Calculated properties

Task: estimate the HSE06 on r2SCAN geometries result for an O atom (bonded to 2 In and 1 Ga at 1.85 to 2.16 Å) in non-crystalline In-Ga oxide of metal composition In:Ga = 1:2 (defect-free, quenched sample 6) (remark: such values missed their lab check; a learned potential made the glass).
Answer: ¹⁷O C_Q 5.40 MHz

Q: What does r²SCAN give for an O atom (bonded to 4 In at 2.10 to 2.29 Å) in amorphous phase of In-Ga-Zn-O with 2:1:2 cation stoichiometry (defect-free, quenched sample 5) (remark: such values missed their lab check; a learned potential made the glass)?
A: The ¹⁷O C_Q is -2.82 MHz and the asymmetry η_Q of the quadrupole coupling tensor is 0.27.

Q: What does LAK on r2SCAN geometries give for an O atom (bonded to 4 Zn; 2.96 Å from the defect) at an O vacancy holding two H (charge 0; as two H on metals; the missing O was bonded to 2 In and 2 Zn; nearest metals Zn at 1.9 Å, In at 2.2 Å, In at 2.5 Å, Zn at 2.7 Å and Zn at 3.6 Å) in non-crystalline In-Zn oxide of metal composition In:Zn = 1:5 (remark: such values missed their lab check; a learned potential made the glass; the sign means little, as η is near 1)?
A: The ¹⁷O C_Q is 1.15 MHz.

Task: estimate the HSE06 on r2SCAN geometries result for an O atom (bonded to 1 In and 3 Ga; 2.95 Å from the defect) at an O vacancy (charge 0; the missing O was bonded to 2 In and 2 Ga; nearest metals Ga at 1.6 Å, In at 2.1 Å, Ga at 2.2 Å, In at 2.4 Å and Ga at 3.4 Å) in non-crystalline In-Ga oxide of metal composition In:Ga = 2:1 (remark: such values missed their lab check; a learned potential made the glass; the structure isn't a minimum in HSE06).
Answer: ¹⁷O C_Q 4.61 MHz

Task: estimate the HSE06 on r2SCAN geometries result for an O atom (bonded to 1 Ga and 2 Zn at 1.81 to 1.95 Å) in amorphous Ga-Zn oxide (Ga:Zn = 1:1) (defect-free, quenched sample 5) (remark: such values missed their lab check; a learned potential made the glass).
Answer: ¹⁷O C_Q 5.07 MHz

Task: estimate the r²SCAN result for an O atom (bonded to 1 In, 1 Ga and 2 Zn at 1.87 to 2.32 Å) in amorphous phase of In-Ga-Zn-O with 1:3:2 cation stoichiometry (defect-free, quenched sample 8) (remark: such values missed their lab check; a learned potential made the glass; the sign means little, as η is near 1).
Answer: ¹⁷O C_Q -2.10 MHz and asymmetry η_Q of the quadrupole coupling tensor 0.92

Task: estimate the HSE06 on r2SCAN geometries result for an O atom (bonded to 1 In and 2 Ga; 3.93 Å from the defect) at interstitial H (charge -1; as a hydroxyl; nearest metals Ga at 2.3 Å, Ga at 2.5 Å, In at 2.6 Å, Ga at 2.6 Å and In at 2.9 Å) in amorphous In-Ga oxide (In:Ga = 1:1) (remark: such values missed their lab check; a learned potential made the glass; metals trap two of the electrons, and in HSE06 such forms are almost never as stable as charge +1; includes a lasting rearrangement of the glass).
Answer: ¹⁷O C_Q 5.78 MHz

Task: estimate the LAK on r2SCAN geometries result for an O atom (bonded to 1 In, 1 Ga and 1 Zn; 2.78 Å from the defect) at interstitial H (charge -1; as H on metal; nearest metals Zn at 1.7 Å, In at 1.8 Å, In at 2.6 Å, In at 3.3 Å and Ga at 3.7 Å) in amorphous In-Ga-Zn oxide (In:Ga:Zn = 3:2:1) (remark: such values missed their lab check; a learned potential made the glass; usually not the lowest form at this charge).
Answer: ¹⁷O C_Q 4.14 MHz